Computed values

When VWCN (#166) is calculated with PBEsol, the stiffness matrix element C33 is 516.6 GPa, the stiffness matrix element C44 is 68.32 GPa, the νH is 0.351, the polycrystalline longitudinal sound velocity is 6.318 km s⁻¹, the aggregate shear-wave velocity VS is 3.027 km s⁻¹ and the θD from elastic constants is 478.4 K.
When Lu2Zr2Ag (#139) (with the lattice vectors of Sc2Zr2Ag) is calculated with HSE03, the theoretical electronic band gap is 0.00 eV.